1. monoclinic Ga2Rb2Sb2Se in C2/m: r2SCAN+rVV10 electric field gradient V_zz at Se 34.4 ×10²¹ V/m², η of the EFG at Se 0.14
2. Pd3Bi2Se2 in I213: r2SCAN electric field gradient V_zz at Bi 22.9 ×10²¹ V/m², η of the EFG at Bi 0.00, magnitude of the Bi quadrupole coupling constant 233 MHz, highest nuclear quadrupole resonance frequency of bismuth 38.9 MHz, electric field gradient V_zz at Se 1.69 ×10²¹ V/m², η of the EFG at Se 0.00
3. orthorhombic BaNiNpS3 in Cmcm: r2SCAN electric field gradient V_zz at Ba -4.61 ×10²¹ V/m², η of the EFG at Ba 0.46, magnitude of the Ba quadrupole coupling constant 26.3 MHz, highest nuclear quadrupole resonance frequency of barium 13.6 MHz, electric field gradient V_zz at Ni -1.96 ×10²¹ V/m², η of the EFG at Ni 0.41
4. monoclinic Co2Cu2Ni5 in C2/m: r2SCAN electric field gradient V_zz at Co -1.75 ×10²¹ V/m², η of the EFG at Co 0.15, magnitude of the Co quadrupole coupling constant 17.7 MHz, highest nuclear quadrupole resonance frequency of cobalt 3.79 MHz, electric field gradient V_zz at Cu -0.42 ×10²¹ V/m², η of the EFG at Cu 0.89
5. monoclinic AlGa2 in C2/m: r2SCAN electric field gradient V_zz at Ga -5.49 ×10²¹ V/m², η of the EFG at Ga 0.05, magnitude of the Ga quadrupole coupling constant 22.7 MHz, highest nuclear quadrupole resonance frequency of gallium 11.4 MHz, electric field gradient V_zz at Al 0.26 ×10²¹ V/m², η of the EFG at Al 0.47
6. tetragonal Au3CsK2 in P4/mmm: r2SCAN electric field gradient V_zz at Cs -3.61 ×10²¹ V/m², η of the EFG at Cs 0.00, magnitude of the Cs quadrupole coupling constant 0.300 MHz, highest nuclear quadrupole resonance frequency of cesium 0.064 MHz, electric field gradient V_zz at K 0.70 ×10²¹ V/m², η of the EFG at K 0.00
7. type III GdKO12P4: r2SCAN electric field gradient V_zz at K 2.38 ×10²¹ V/m², η of the EFG at K 0.73, magnitude of the K quadrupole coupling constant 3.47 MHz, highest nuclear quadrupole resonance frequency of potassium 1.88 MHz, electric field gradient V_zz at Gd 4.72 ×10²¹ V/m², η of the EFG at Gd 0.73
8. hexagonal cesium cadmium bromide: r2SCAN+rVV10 electric field gradient V_zz at Br -14.4 ×10²¹ V/m², η of the EFG at Br 0.37, magnitude of the Br quadrupole coupling constant 107 MHz, highest nuclear quadrupole resonance frequency of bromine 54.9 MHz
9. rhombohedral Br12NiSc7 in R-3: r2SCAN+rVV10 electric field gradient V_zz at Ni -0.72 ×10²¹ V/m², η of the EFG at Ni 0.00, magnitude of the Ni quadrupole coupling constant 2.82 MHz, highest nuclear quadrupole resonance frequency of nickel 1.41 MHz
10. cubic Fr2I6KSb in Fm-3m: r2SCAN+rVV10 electric field gradient V_zz at Fr 0.00 ×10²¹ V/m², electric field gradient V_zz at K 0.00 ×10²¹ V/m², electric field gradient V_zz at Sb 0.00 ×10²¹ V/m², electric field gradient V_zz at I 36.1 ×10²¹ V/m², η of the EFG at I 0.00, magnitude of the I quadrupole coupling constant 601 MHz
11. cubic Ca4N12P6S in I-43m: r2SCAN electric field gradient V_zz at Ca -0.73 ×10²¹ V/m², η of the EFG at Ca 0.00, magnitude of the Ca quadrupole coupling constant 0.722 MHz, highest nuclear quadrupole resonance frequency of calcium 0.155 MHz, electric field gradient V_zz at P -1.11 ×10²¹ V/m², η of the EFG at P 0.00
12. cubic InMo4S8 in F-43m: r2SCAN electric field gradient V_zz at In 1.47 ×10²¹ V/m², η of the EFG at In 0.32, magnitude of the In quadrupole coupling constant 27.5 MHz, highest nuclear quadrupole resonance frequency of indium 4.54 MHz, electric field gradient V_zz at Mo -2.70 ×10²¹ V/m², η of the EFG at Mo 0.57
13. triclinic AsF6NiTl2 in P-1: r2SCAN+U electric field gradient V_zz at As -42.9 ×10²¹ V/m², η of the EFG at As 0.01, magnitude of the As quadrupole coupling constant 323 MHz, highest nuclear quadrupole resonance frequency of arsenic 161 MHz
14. monoclinic Au2Ca2Sn in C2/c: r2SCAN electric field gradient V_zz at Ca 0.95 ×10²¹ V/m², η of the EFG at Ca 0.51, magnitude of the Ca quadrupole coupling constant 0.936 MHz, highest nuclear quadrupole resonance frequency of calcium 0.195 MHz, electric field gradient V_zz at Sn 4.66 ×10²¹ V/m², η of the EFG at Sn 0.03
15. monoclinic Ba6F2NO3 in C2/m: r2SCAN electric field gradient V_zz at N -0.87 ×10²¹ V/m², η of the EFG at N 0.27, magnitude of the N quadrupole coupling constant 0.428 MHz, highest nuclear quadrupole resonance frequency of nitrogen 0.350 MHz, electric field gradient V_zz at F 0.22 ×10²¹ V/m², η of the EFG at F 0.29
16. orthorhombic As2Ba3NSr in Immm: r2SCAN+rVV10 electric field gradient V_zz at Sr -15.1 ×10²¹ V/m², η of the EFG at Sr 0.16, magnitude of the Sr quadrupole coupling constant 112 MHz, highest nuclear quadrupole resonance frequency of strontium 18.6 MHz, electric field gradient V_zz at As -2.89 ×10²¹ V/m², η of the EFG at As 0.01
17. orthorhombic La2NiZn5 in Cmcm: r2SCAN electric field gradient V_zz at Ni 5.85 ×10²¹ V/m², η of the EFG at Ni 0.15, magnitude of the Ni quadrupole coupling constant 22.9 MHz, highest nuclear quadrupole resonance frequency of nickel 11.5 MHz
18. VSb3(PO4)4 in Pm: r2SCAN+U electric field gradient V_zz at V 8.02 ×10²¹ V/m², η of the EFG at V 0.21, magnitude of the V quadrupole coupling constant 10.1 MHz, highest nuclear quadrupole resonance frequency of vanadium 2.15 MHz
19. antiperovskite BiMg3N: r2SCAN electric field gradient V_zz at Mg -3.65 ×10²¹ V/m², η of the EFG at Mg 0.00, magnitude of the Mg quadrupole coupling constant 17.5 MHz, highest nuclear quadrupole resonance frequency of magnesium 5.26 MHz, electric field gradient V_zz at Bi 0.00 ×10²¹ V/m², electric field gradient V_zz at N 0.00 ×10²¹ V/m²
20. orthorhombic B2TaTi in Amm2: r2SCAN electric field gradient V_zz at Ti 1.49 ×10²¹ V/m², η of the EFG at Ti 0.67, magnitude of the Ti quadrupole coupling constant 8.87 MHz, highest nuclear quadrupole resonance frequency of titanium 1.81 MHz, electric field gradient V_zz at Ta -8.84 ×10²¹ V/m², η of the EFG at Ta 0.97
21. Mo3Se4 in R-3: r2SCAN electric field gradient V_zz at Mo 3.21 ×10²¹ V/m², η of the EFG at Mo 0.55, magnitude of the Mo quadrupole coupling constant 1.71 MHz, highest nuclear quadrupole resonance frequency of molybdenum 0.486 MHz
22. Mn2SnCl6 in P-31m: r2SCAN+U+rVV10 electric field gradient V_zz at Mn 0.22 ×10²¹ V/m², η of the EFG at Mn 0.00, magnitude of the Mn quadrupole coupling constant 1.72 MHz, highest nuclear quadrupole resonance frequency of manganese 0.515 MHz, electric field gradient V_zz at Sn -0.34 ×10²¹ V/m², η of the EFG at Sn 0.00
23. monoclinic C12H10CdN2O8 in P2/c: r2SCAN+rVV10 electric field gradient V_zz at N 3.60 ×10²¹ V/m², η of the EFG at N 0.27, magnitude of the N quadrupole coupling constant 1.78 MHz, highest nuclear quadrupole resonance frequency of nitrogen 1.46 MHz, electric field gradient V_zz at Cd 2.80 ×10²¹ V/m², η of the EFG at Cd 1
24. cubic antiperovskite BrK3O: r2SCAN+rVV10 electric field gradient V_zz at K -9.70 ×10²¹ V/m², η of the EFG at K 0.00, magnitude of the K quadrupole coupling constant 14.2 MHz, highest nuclear quadrupole resonance frequency of potassium 7.08 MHz, electric field gradient V_zz at O 0.00 ×10²¹ V/m², electric field gradient V_zz at Br 0.00 ×10²¹ V/m²